First-principles data

Rh3Co7 (P-6m2), Ni substituting for Rh (site 1 of 2), 16.7% Ni | r²SCAN | density of electronic states g(E) within roughly 0.4 eV on either side of the Fermi level: 0.785 states/eV per atom | degree of spin polarisation around EF: -57.87 % | total spin magnetic moment of the cell: 30.21 Bohr magnetons | largest single-site spin moment (m_max): 2.078 Bohr magnetons
Ta4AlC3 (No. 194) | LDA+SOC | density of electronic states g(E) within roughly 0.4 eV on either side of the Fermi level: 0.304 states/eV per atom